We ran DFT-PBEsol on a free-standing 2D crystal of BiSb<sub>3</sub>Se<sub>3</sub>Te<sub>3</sub> (uniaxial strain of +2% in the sheet plane, transverse to the shortest primitive vector) (remark: doubtful) and found that its ionization energy is 5.5 eV. We ran DFT-PBEsol on AgAuSn [I4/mmm, No. 139] and found that its unit cell dimension a is 4.102 Å, its cell length c is 14.06 Å, its crystallographic density D<sub>x</sub> is 11.89 g cm⁻³, its mean NN distance is 2.769 Å, its distance from silver to the closest atom in its first coordination shell is 2.847 Å and its longest Ag–X distance (X = first-shell neighbor) is 3.101 Å. We ran DFT-PBEsol on Al<sub>4</sub>PAs<sub>3</sub> [Pmm2, No. 25] and found that its transverse elastic wave velocity in the polycrystal is 3.475 km s⁻¹ and its Debye temperature from elastic constants is 409.0 K. When InGa<sub>2</sub>YN<sub>4</sub> [P3m1, No. 156] is calculated with DFT-PBEsol (remark: doubtful), the direction-averaged optical dielectric constant is 7.462.